Calculated properties

compound, space group, functional, theoretical band gap [eV], experiment
monoclinic K3SrPu2O9, Cm, hybrid DFT (HSE06), 2.42, -
rhombohedral Cs3Y3PuO8, R-3m, hybrid DFT (HSE06), 3.19, -
monoclinic Ba2Ru2Si2C, C2/m, DFT (r2SCAN), 0.00, -
tetragonal Co5Pt4, I4/mmm, DFT (r2SCAN), 0.00, -
monoclinic Ba3CuOs2O9, C2/m, hybrid DFT (HSE06), 1.62, -
cubic MnRu2As, Fm-3m, hybrid DFT (HSE06), 0.00, -
Ba2ZrTiN4, P4mm, hybrid DFT (HSE06), 1.92, -
trigonal Ba3Mg2PuO9, P-3m1, hybrid DFT (HSE06), 0.00, -
tetragonal La5CuAg4, P4/mmm, DFT (r2SCAN), 0.00, -
tetragonal CuMg2GaS4, I-42m, hybrid DFT (HSE06), 2.96, -
rhombohedral BaSnO3, R-3, hybrid DFT (HSE06), 4.42, "BaSnO3 (perovskite, Pm-3m): band gap 3.1 eV"
triclinic C12H10N2S2Sn, P-1, hybrid DFT (HSE06), 2.74, -